DFT results

formula & case & method & remark & isotropic hyperfine constant A_iso of ¹¹⁵In [MHz] & principal value of A(¹¹⁵In) with the smallest magnitude [MHz] & ¹¹⁵In hyperfine coupling tensor principal component (intermediate in magnitude) [MHz] & principal value of A(¹¹⁵In) with the largest magnitude [MHz] \\
\hline
low-density non-crystalline InGaZnO4 (mass density 4.75 g/cm³) & In atom (neighbours O at 2.12, 2.12, 2.16, 2.20 and 2.20 Å; nearest metal Zn at 2.98 Å; 5.64 Å from the defect) at an O vacancy holding one H (charge 0; as H on metal; the missing O was bonded to 2 Ga and 1 Zn; nearest metals Zn at 1.7 Å, Ga at 1.7 Å, Ga at 2.7 Å, Ga at 3.6 Å and In at 3.8 Å) & r2SCAN & not checked against measurements; a learned potential made the glass; it may ionize in a larger cell; this method's Ga and In couplings were 30 to 70% too small in two measured radicals; the isotropic part lacks core polarization; this form is never the stable one in HSE06 & 439 & 424 & 425 & 468 \\